{"formula": "Y₅SiS₄", "sg": "I4/m, #87", "xc": "r2SCAN+rVV10", "density [g/cm³]": 4.58, "energy relative to the most stable decomposition products [meV per atom]": 0, "E_coh per atom [eV atom⁻¹]": 5.97, "electronic density of states at the Fermi level N(EF) [per eV per atom]": 0.33}
{"formula": "BaRh2Ge4S6", "sg": "Pbca", "xc": "HSE06 hybrid DFT", "calculated bandgap [eV]": 2.1}